Calculated properties

| compound | symmetry | system | method | remark | result |
|---|---|---|---|---|---|
| RuCo<sub>2</sub>NiSi<sub>8</sub> | Cm, No. 8 | - | WC | - | near-Fermi-level density of states (DOS, window half-width ≈ 0.4 eV) 0.364 states/eV per atom |
| Ga3Ge2 | P4/mbm | - | rSCAN | doubtful | near-Fermi-level density of states (DOS, window half-width ≈ 0.2 eV) 0.373 states/eV per atom |
| lead monoxide (PbO) | Pmn2<sub>1</sub>, No. 31 | (010) in-plane biaxial strain of +0.8% | rev-vdW-DF2 | - | d<sub>max</sub> from Pb to its first coordination shell 2.399 angstrom; relative change in the (010) interplanar spacing -0.598 % |
| Mg<sub>2</sub>ZnO<sub>3</sub> | P-3m1, No. 164 | uniaxially strained by +2% along [0001] | PET-OMAD-S (machine-learned potential) | - | frequency of the lowest Γ-point optical mode (negative values denote imaginary frequencies) 136.8 cm⁻¹ |